Calculated properties

chalcopyrite AgAlSe2 in I-42d, P substituting for Se, 1 in 16; r²SCAN; substitutional energy 1.68 eV
monoclinic Sb5Se5S2 (1 0 0) surface in C2/m, #12, 13.1 Å slab; LDA; D(E) averaged from about 0.2 eV below to about 0.2 eV above EF 0.216 states/eV per atom
rhombohedral In4Te2SeS in R3m, #160, P incorporated on the Te sublattice (site 2 of 2), 1 out of 8; PBEsol+D3; theoretical electronic gap between occupied and empty levels 0.000 eV
rhombohedral Mg4IrCu2 (0001) surface in R-3m, #166, 14.1 Å slab; r²SCAN; surface energy γ 0.91 J/m^2